Simulation summary

At the PBEsol level, the point defect C(N) (q = 0) in a sheet of CuC₄N₂H₄Cl₂ (supercell size: 26 atoms) shows an EA of 4.75 eV.

At the PBEsol+D3(BJ) level, Si₄C₃Ge(110) (space group Pmc2₁) (8.6 Å thick film) shows an EA of 4.19 eV.

According to r²SCAN, SnPtO₄(110) (space group I4₁md) (11.6 Å thick film) has an EA of 6.42 eV.

At the r²SCAN level, CdHg₄Se₂Te₃(100) (space group I-4m2) (4.5 Å thick film) shows an EA of 4.04 eV.

According to HSE06, LuTlS₂(11-20) (space group R-3m) (7.7 Å thick film) has an EA of 2.87 eV.

At the HSE06 level, La₂PdNiSb₂(11-20) (space group P-6m2) (6.7 Å thick film) shows an EA of 3.55 eV.

At the r²SCAN level, GaAl₄N₂P₃(100) (space group I-4m2) (7.2 Å thick film) shows an EA of 3.97 eV.

According to r²SCAN, Mg₂ZnN₂(110) (space group I4/mmm) (6.6 Å thick film) has an EA of 3.23 eV.